{"formula": "Ni in the core of the Σ13 (431)[-111] STGB in FCC Cu", "case": "1.02 solute atoms per nm²", "xc": "PBEsol", "remark": "the same calculation in r2SCAN missed its lab check; the solute's site lies off the boundary plane", "minimum segregation energy over all sites, relative to the most stable bulk Cu site (negative if bound) [eV]": 0.02}